First-principles data

crystal; symmetry; theory; remark; result
orthorhombic Sc2ZrCo; Pnma; isotropic Eliashberg theory in r2SCAN; -; superconducting temperature by isotropic Eliashberg theory 4.6 K
cubic HfMn; Fd-3m; r2SCAN meta-GGA; the magnetic order is undecided; "largest atomic moment 3.18 μB; magnetisation 0.00 T; size of the spin polarisation at Fermi level 2 %"